Computed values

| formula | space group | case | functional | result |
|---|---|---|---|---|
| monoclinic Mg3CdSe4 | Cm | - | WC | formation energy from the elements -1.10 eV/atom |
| platinum disulfide | - | atomically thin sheet, 180°-twisted bilayer, S-on-S stacking | PET-MAD-S 1.6+D3(BJ) (machine-learned potential) | bilayer binding energy 0.224 J/m^2 |